Calculated properties

* Pd7Fe (space group Fm-3m, cubic): MACE-MPA-0 (machine-learned potential) Voigt–Reuss–Hill shear modulus 64.70 GPa, Hill-averaged Young's modulus 171.1 GPa, elastic tensor component C11 206.7 GPa, elastic tensor component C12 136.9 GPa, elastic tensor component C44 97.69 GPa, isotropic Poisson ratio (VRH) 0.322
* WMoSi2 (space group P-6m2, hexagonal): PET-OMAD-S (machine-learned potential) Voigt–Reuss–Hill shear modulus 69.52 GPa, Hill-averaged Young's modulus 187.7 GPa, elastic tensor component C11 224.5 GPa, elastic tensor component C12 165.1 GPa, elastic tensor component C13 219.7 GPa, elastic tensor component C33 378.9 GPa
* Cd2Hg2ZnTe5 (space group Cm, monoclinic): Stillinger-Weber (force field) Voigt–Reuss–Hill shear modulus 17.60 GPa, Hill-averaged Young's modulus 46.65 GPa, isotropic Poisson ratio (VRH) 0.325, polycrystalline longitudinal elastic wave velocity v_l 3.170 km/s, polycrystalline transverse sound velocity 1.614 km/s, Θ_D (elastic) 168.4 K
* HgMg3SeTe3 (space group P3m1, trigonal): PET-OMat-S (machine-learned potential) Voigt–Reuss–Hill shear modulus 13.07 GPa, Hill-averaged Young's modulus 34.96 GPa, elastic tensor component C11 55.23 GPa, elastic tensor component C12 30.24 GPa, elastic tensor component C13 23.46 GPa, elastic tensor component C33 57.35 GPa
* MgLaYAl (space group F-43m, cubic): PET-OMAD-S (machine-learned potential) Voigt–Reuss–Hill shear modulus 23.97 GPa, Hill-averaged Young's modulus 61.52 GPa, elastic tensor component C11 59.51 GPa, elastic tensor component C12 41.10 GPa, elastic tensor component C44 44.50 GPa, isotropic Poisson ratio (VRH) 0.283
* YAl2ScO6 (space group P1, triclinic): SevenNet-0 (machine-learned potential) Voigt–Reuss–Hill shear modulus 54.58 GPa, Hill-averaged Young's modulus 144.9 GPa, isotropic Poisson ratio (VRH) 0.327, polycrystalline longitudinal elastic wave velocity v_l 7.193 km/s, polycrystalline transverse sound velocity 3.647 km/s, Θ_D (elastic) 539.4 K
* Al6PAs2Sb3 (space group P3m1): PET-MAD-S 1.6 (machine-learned potential) Voigt–Reuss–Hill shear modulus 33.10 GPa, Hill-averaged Young's modulus 83.73 GPa, elastic tensor component C11 106.2 GPa, elastic tensor component C12 36.89 GPa, elastic tensor component C13 31.45 GPa, elastic tensor component C33 122.8 GPa
* AlClIBr (space group P1, triclinic): MACE-MPA-0+D3(BJ) (machine-learned potential) Voigt–Reuss–Hill shear modulus 7.56 GPa, Hill-averaged Young's modulus 19.85 GPa, ω_max(Γ) of the simulation cell 370.6 1/cm, mixing energy relative to AlClBr2 and AlClI2 in the P1 structure 8.231 meV per atom, isotropic Poisson ratio (VRH) 0.313